Simulation summary

Q: What does B3LYP give for rock-salt RbF?
A: The ν$_{TO}$(Γ) is 138 cm⁻¹.
Experimentally, RbF (Fm-3m) has a zone-centre TO phonon of 156 cm⁻¹ (infrared reflectivity oscillator fit).

Q: What does DFT (LDA) give for TmPO4 (space group I41/amd) (remark: the highest polar mode's)?
A: The ν$_{TO}$(Γ) is 1072 cm⁻¹.

Task: estimate the r2SCAN+rVV10 result for beta-GaN.
Answer: ν$_{TO}$(Γ) 552 cm⁻¹
Experiment gives it a zone-centre TO phonon of 555 cm⁻¹ (zincblende, 298 K, Raman).

Task: estimate the DFT (PBEsol) result for wurtzite CdS (space group P63mc) (remark: the highest polar mode's).
Answer: ν$_{TO}$(Γ) 237 cm⁻¹
Experimentally, it has a zone-centre TO phonon of 242 cm⁻¹.

Q: What does r2SCANh give for bunsenite (NiO)?
A: The ν$_{TO}$(Γ) is 395 cm⁻¹.
In the lab, it shows a zone-centre TO phonon of 401 cm⁻¹ (NaCl type).

Task: estimate the BLYP result for α′-Ga$_2$S$_3$ (space group Cc) (remark: the highest polar mode's).
Answer: ν$_{TO}$(Γ) 364 cm⁻¹
Experimentally, Ga2S3 (γ, F-43m) has a zone-centre TO phonon of 9.45 THz, or 315 cm⁻¹ (298 K, infrared reflectivity).

Task: estimate the r2SCAN+D4 result for scheelite-type CaMoO$_4$ (space group I4$_1$/a) (remark: the highest polar mode's).
Answer: ν$_{TO}$(Γ) 800 cm⁻¹

Task: estimate the HSEsol result for Cu3N (space group Pm-3m) (remark: the highest polar mode's).
Answer: ν$_{TO}$(Γ) 692 cm⁻¹

Task: estimate the HSEsol result for Cs$_2$SnI$_6$ (space group Fm$\bar{3}$m) (remark: the highest polar mode's).
Answer: ν$_{TO}$(Γ) 169 cm⁻¹

Task: estimate the PBE0 result for zinc-blende AlAs (space group F-43m).
Answer: ν$_{TO}$(Γ) 362 cm⁻¹
In the lab, it shows a zone-centre TO phonon of 361 cm⁻¹.

Task: estimate the r2SCANh result for zinc-blende GaSb.
Answer: ν$_{TO}$(Γ) 227 cm⁻¹
Experiment gives it a zone-centre TO phonon of 225 cm⁻¹ (zincblende, 298 K).

Q: What does revPBE give for K$_3$YF$_6$ (space group P2$_1$/c) (remark: the highest polar mode's)?
A: The ν$_{TO}$(Γ) is 372 cm⁻¹.

Task: estimate the AM05 result for zinc-blende HgTe.
Answer: ν$_{TO}$(Γ) 104 cm⁻¹
When it is measured, the zone-centre TO phonon is 118 cm⁻¹ (zincblende, 4 K).

Q: What does B3LYP give for alpha-Sn (space group Fd-3m)?
A: The ν$_{TO}$(Γ) is 183 cm⁻¹ and the LO phonon frequency at Γ is 183 cm⁻¹.
In experiments on it, the zone-centre TO phonon is 5.973 THz (α (diamond)) and the zone-centre LO phonon is 6 THz, or 200 cm⁻¹ (α, 90 K, inelastic neutron scattering).

Q: What does r2SCAN+D4 give for scheelite-type BaWO$_4$ (remark: the highest polar mode's)?
A: The ν$_{TO}$(Γ) is 813 cm⁻¹.

Task: estimate the r2SCAN+rVV10 result for Nb$_3$Br$_8$ (space group R$\bar{3}$m) (remark: the highest polar mode's).
Answer: ν$_{TO}$(Γ) 302 cm⁻¹

Q: What does AM05 give for cubic BAs (space group F-43m)?
A: The ν$_{TO}$(Γ) is 691 cm⁻¹.
As measured, BAs (F-43m) has a zone-centre TO phonon of 704 cm⁻¹ (zincblende, 11B-dominated mode in natural-isotope BAs, no LO-TO splitting observed, Raman spectroscopy).

Task: estimate the r2SCAN+D3 result for fluorite CdF$_2$ (space group Fm$\bar{3}$m).
Answer: ν$_{TO}$(Γ) 230 cm⁻¹
Experimentally, CdF2 (Fm-3m) has a zone-centre TO phonon of 209 cm⁻¹ (fluorite, 298 K).

Q: What does PBE0 give for NaCl-type NaBr?
A: The ν$_{TO}$(Γ) is 128 cm⁻¹.
Measurements on it find a zone-centre TO phonon of 16.8 meV, or 136 cm⁻¹ (300 K).

Task: estimate the DFT (PBE) result for NaCl-type TmTe (4f electrons treated as valence).
Answer: ν$_{TO}$(Γ) 119 cm⁻¹
Experimentally, it has a zone-centre TO phonon of 115 cm⁻¹ (IR reflectivity).

Task: estimate the DFT (PBEsol) result for Cs$_2$AgBiBr$_6$ double perovskite (remark: the highest polar mode's).
Answer: ν$_{TO}$(Γ) 145 cm⁻¹

Task: estimate the r2SCAN+rVV10 result for 1T-ZrSe$_2$ (remark: the highest polar mode's).
Answer: ν$_{TO}$(Γ) 251 cm⁻¹

Q: What does MS2 give for rock-salt MgS (space group Fm$\bar{3}$m)?
A: The ν$_{TO}$(Γ) is 237 cm⁻¹.
In experiments on MgS (Fm-3m), the zone-centre TO phonon is 251 cm⁻¹ (NaCl type).

Task: estimate the BEEF-vdW result for rock-salt AgBr (space group Fm-3m).
Answer: ν$_{TO}$(Γ) 66.0 cm⁻¹
In experiments on it, the zone-centre TO phonon is 80 cm⁻¹ (infrared reflectivity oscillator fit).

Q: What does PET-OMAD, harmonic, on a structure that the potential relaxed and DFT didn't give for B1 RbI?
A: The ν$_{TO}$(Γ) is 68.6 cm⁻¹.
In experiments on it, the zone-centre TO phonon is 2.31 THz, or 77.1 cm⁻¹ (NaCl type, infrared absorption).

Task: estimate the HSEsol result for zinc-blende ZnSe (space group F$\bar{4}$3m).
Answer: ν$_{TO}$(Γ) 212 cm⁻¹
In experiments on it, the zone-centre TO phonon is 203 cm⁻¹ (zincblende, Raman scattering).

Q: What does DFT (r2SCAN) give for K$_4$Nb$_6$O$_{17}$ (space group Pna2$_1$) (remark: the highest polar mode's)?
A: The ν$_{TO}$(Γ) is 918 cm⁻¹.

Task: estimate the rev-vdW-DF2 result for rock-salt CoO (space group Fm-3m) (remark: the mean of the levels into which its lower symmetry splits it).
Answer: ν$_{TO}$(Γ) 360 cm⁻¹
In experiments on it, the zone-centre TO phonon is 347 cm⁻¹ (rock-salt, neutron scattering).

Task: estimate the PBE+D3 result for cubic BaF$_2$ (space group Fm$\bar{3}$m).
Answer: ν$_{TO}$(Γ) 173 cm⁻¹
In experiments on it, the zone-centre TO phonon is 184 cm⁻¹ (fluorite, 298 K).

Task: estimate the PBEsol+U, on the crystal relaxed again in that, with a U of 2.8 eV on Cr result for Cr$_2$O$_3$ (space group R$\bar{3}$c) (remark: the highest polar mode's).
Answer: ν$_{TO}$(Γ) 609 cm⁻¹

Task: estimate the r2SCAN+rVV10 result for alpha-Ge.
Answer: ν$_{TO}$(Γ) 299 cm⁻¹ and LO phonon frequency at Γ 299 cm⁻¹
When Ge (Fd-3m) is measured, the zone-centre TO phonon is 302.6 cm⁻¹ and the zone-centre LO phonon is 299 cm⁻¹ (diamond, 298 K, bulk reference value, Raman).

Task: estimate the HSE06+D3 result for zinc-blende GaAs (space group F$\bar{4}$3m).
Answer: ν$_{TO}$(Γ) 280 cm⁻¹
In experiments on it, the zone-centre TO phonon is 268.7 cm⁻¹.